Calculated properties

| Compound | Space group | Case | Method | Remark | ΔE_sub [eV] |
|---|---|---|---|---|---|
| rhombohedral YSc2In2N5 (yttrium scandium indium nitride) | R3m, rhombohedral | Zr_Y, site fraction 1/4 | DFT-PBE | - | 0.02 |
| tetragonal Ta-Al compound Ta3Al5 | P4/mmm, tetragonal | Zn_Al (next to 8 Al and 4 Ta), site fraction 1/20 | DFT-PBEsol | - | 0.04 |
| rhombohedral Ni3In2S2 (nickel indium sulfide) | R-3m, rhombohedral | Ga_In (6-fold site), site fraction 1/8 | DFT-PBE | - | 0.18 |
| antifluorite magnesium germanide | Fm-3m, cubic | Ag_Mg, site fraction 1/32 | DFT-r2SCAN | doubtful | 0.93 |
| rhombohedral YSc3O6 (yttrium scandium oxide) | R3, rhombohedral | Sn_Sc (site 1 of 3), site fraction 1/12 | DFT-PBEsol | - | 6.55 |
| 3C-SiC | F-43m | N substituting for C, 1 in 16 | DFT (LDA) | doubtful: it includes the strain energy of another functional's geometry | -1.57 |
| trigonal GaAl2As3 (gallium aluminum arsenide) | P3m1, trigonal | Si_Ga (site 2 of 2), site fraction 1/8 | DFT-r2SCAN | doubtful: it includes the strain energy of another functional's geometry | 1.69 |
| rhombohedral GaAlNP | R3m, rhombohedral | Si_Al, site fraction 1/7 | DFT-r2SCAN | - | 2.42 |
| Ba3SrSi8 | R32 | Ge substituting for Si (site 2 of 2), 1 in 16 | DFT-PBE | doubtful: it includes the strain energy of another functional's geometry | -0.15 |
| rhombohedral GaAlO3 (gallium aluminum oxide) | R3, rhombohedral | Zn_Al (site 2 of 2), site fraction 1/8 | DFT-PBE | doubtful: it includes the strain energy of another functional's geometry | 5.74 |
| rhombohedral InGa2AlO6 (indium gallium aluminum oxide) | R3, rhombohedral | Pb_Al, site fraction 1/4 | DFT-r2SCAN | - | 7.46 |
| hexagonal-diamond Ge | P63/mmc | As substituting for Ge, 1 in 36 | AM05 | doubtful: it includes the strain energy of another functional's geometry | 0.45 |
| trigonal WMoS2Te2 | P3m1, trigonal | Ta_W, site fraction 1/4 | PET-MAD-S 1.6 (machine-learned potential) | doubtful: it includes the strain energy of another functional's geometry | -1.31 |
| orthorhombic nickel monoboride | Cmcm, orthorhombic | Ag_Ni, site fraction 1/12 | MACE-MPA-0 (machine-learned potential) | - | 3.19 |
| FeSi-type rhodium silicide | - | Ga_Si, site fraction 1/16 | DFT-PBE | doubtful | 0.20 |
| rhombohedral Co4GeSi3 | R3, rhombohedral | As_Ge, site fraction 1/4 | PET-OMat-S (machine-learned potential) | - | 0.53 |
| Ag5O6I | R-3c | Zn substituting for Ag (9-fold site), 1 in 10 | MACE-MPA-0 (machine-learned potential) | - | -1.46 |
| monoclinic GeSi5N8 | Pm, monoclinic | C_N (site 3 of 8), site fraction 1/16 | SevenNet-0 (machine-learned potential) | - | 3.19 |
| orthorhombic Nb-Pt-Al compound NbPt2Al3 | Pmc21, orthorhombic | Ga_Pt (11-fold site), site fraction 1/8 | PET-OMAD-S (machine-learned potential) | - | 0.69 |
| trigonal WVS3Se | P3m1, trigonal | As_Se, site fraction 1/4 | PBE+D3(BJ) | - | 1.58 |
| Si2CGe | P3m1 | B substituting for C (site 2 of 2), 1 in 8 | DFT-r2SCAN | - | -1.05 |
| WGeSi | I4mm | Hf substituting for W, 1 in 9 | DFT-PBE | - | -0.52 |
| Ti2ReRu | Fm-3m | W substituting for Re, 1 in 8 | optB88-vdW | doubtful: it includes the strain energy of another functional's geometry | 1.13 |
| trigonal Ga3PAs2 | P3m1, trigonal | S_P, site fraction 1/4 | PET-OMAD-S+D3(BJ) (machine-learned potential) | - | -0.38 |
| rhombohedral Sn4S5Se3 | R3m, rhombohedral | Al_Sn (next to 3 S and 3 Se), site fraction 1/8 | DFT-r2SCAN | - | -0.60 |
| beta-yttrium disilicate | - | Ga_Si, site fraction 1/6 | DFT-PBEsol | - | 5.77 |
| hexagonal GST-147 | P-3m1, trigonal | Ti_Sb (site 2 of 2), site fraction 1/12 | rev-vdW-DF2 | - | -0.93 |
| orthorhombic MgZn3Te4 (magnesium zinc telluride) | Pmm2, orthorhombic | Cd_Zn (site 2 of 2), site fraction 1/12 | MACE-MPA-0 (machine-learned potential) | - | 0.07 |
| hexagonal Nb4VC2N3 | P-6m2, hexagonal | Mn_V, site fraction 1/4 | DFT-PBE | - | 0.51 |
| rhombohedral TiHfCN | R3m, rhombohedral | Na_Hf, site fraction 1/7 | DFT-PBE | doubtful | 4.04 |
| TiWAl6 | C2/m | Ge substituting for Al (next to 8 Al, 1 Ti and 3 W), 1 in 18 | DFT-PBE | - | 0.79 |
| antifluorite potassium telluride | - | Sb_Te, site fraction 1/8 | DFT (LDA) | doubtful: it includes the strain energy of another functional's geometry | 2.71 |